FeLaO<sub>6</sub>SnSr (Pc) was studied in r2SCAN+U, where its formation energy equals -2.69 eV per atom.
Within PBE, yttrium nickel aluminum silicide (YNiAl<sub>2</sub>Si) (I4/mmm) is found to have a formation energy of -0.59 eV per atom.
the Y-Pa-Pt compound YPaPt<sub>2</sub> (Amm2) was studied in r2SCAN, where its formation energy equals -1.21 eV per atom.
O<sub>13</sub>Sb<sub>4</sub>Tl<sub>4</sub> (F-43m) was studied in r2SCAN, where its formation energy equals -1.28 eV per atom.
the Li-Mg-Pt compound LiMgPt<sub>2</sub> (P4/mmm) (spin-restricted) was studied in r2SCAN, where its formation energy equals -0.74 eV per atom.
Within r2SCAN, CsBaF3 (Cmcm) is found to have a formation energy of -3.57 eV per atom.
Within r2SCAN, cesium bismuth tungsten oxide (CsBiW<sub>2</sub>O<sub>8</sub>) (P-3) is found to have a formation energy of -2.13 eV per atom.
Within r2SCAN+rVV10, Br<sub>3</sub>I<sub>3</sub>LaLi<sub>3</sub> (P1) is found to have a formation energy of -1.68 eV per atom.